DFT results

AuGeAs [P3m1, no. 156] by WC => D(E) averaged from about 0.2 eV below to about 0.2 eV above EF 0.420 states/eV per atom, mean magnitude of the group velocity on the Fermi surface 10.08 10⁵ m/s
InGa₄P₂Sb₃ [R3m, no. 160], at a pressure of 1 GPa by DFT-r2SCAN => D(E) averaged from about 0.2 eV below to about 0.2 eV above EF 0.028 states/eV per atom
SrAg2Y [Fm-3m] by DFT-r2SCAN => D(E) averaged from about 0.2 eV below to about 0.2 eV above EF 0.733 states/eV per atom, mean magnitude of the group velocity on the Fermi surface 5.577 10⁵ m/s, unscreened plasma energy averaged over polarisation directions 5.441 eV, ⟨ρλ⟩ (orientational average) 10.58 10⁻¹⁶ Ω m²
Ba₂IrZnO₆ [Fm-3m, no. 225] by DFT-PBEsol (remark: not the ground state) => D(E) averaged from about 0.2 eV below to about 0.2 eV above EF 0.382 states/eV per atom, spin polarization around the Fermi energy 36.09 %, Voigt–Reuss–Hill shear modulus 60.76 GPa, E_VRH 159.4 GPa, elastic constant C11 197.2 GPa, elastic constant C12 112.9 GPa